When TaSbO₅ (space group P2/m, #10) is calculated with DFT (PBEsol), the formation energy is -2.0 eV per atom. We ran DFT (PBEsol) on ordered Mg₀.₅Zn₀.₅O (space group Pmmn, #59) ((010) in-plane biaxial strain of -1%) and found that its static dielectric constant is 16. When Mn₂PBr (space group R3m, #160) is calculated with rev-vdW-DF2, the volume is 19 Å³ per atom. When FePdAs (space group P-62m) is calculated with RPBE, the density of states within about 0.2 eV of the Fermi level is 1.035 states/eV per atom, the spin polarisation near the Fermi level is -52.21 % and the largest spin moment on one atom is 2.741 μB. We ran r2SCAN meta-GGA on MnCaGeO₅ (space group C2/c, #15) and found that its largest spin moment on one atom is 2.870 μB. When TaTbSrBaO₆ (space group F-43m, #216) is calculated with HSE06 hybrid DFT, the largest spin moment on one atom is 5.874 μB. When Ni₃CoGe₂Si₂ (space group Pm, #6) is calculated with DFT (PBE), the density of states within about 0.2 eV of the Fermi level is 0.296 states/eV per atom. When MgAl7 (space group R-3m) is calculated with PET-MAD-S 1.6 (machine-learned potential), the formation energy is 0.0 eV per atom.